According to PET-MAD-S 1.6 (machine-learned potential), HfTiV4H8 (space group I-4, No. 82) has a bulk modulus of 153 GPa.
According to PET-OMat-S (machine-learned potential), CdHg3Se4 (space group P-43m) has a bulk modulus of 41 GPa.
At the PBE level, MgZn3Se4 (space group Pm-3m) shows a bulk modulus of 67 GPa.
At the PET-MAD-S 1.6 (machine-learned potential) level, TaVN2 (space group P-6m2, No. 187) shows a bulk modulus of 286 GPa.